{"compound": "fluorinated α-Al2O3(0001) with 15.3×10¹⁴ bridging F/cm², after adsorbing 5.8×10¹⁴ HF/cm²", "system": "simulation cell with a 1.37 nm² cross-section parallel to the surface", "method": "r2SCAN+rVV10", "remark": "a rebuilt layer, which a real surface needn't reach; from a provisional projection", "mean ICOHP of the intact back bonds to F before the modification (lifted surface Al bonded to 3 F of the added atoms) [eV]": -5.14, "mean ICOHP of the intact back bonds to F after the modification (lifted surface Al bonded to 3 F of the added atoms) [eV]": -5.14}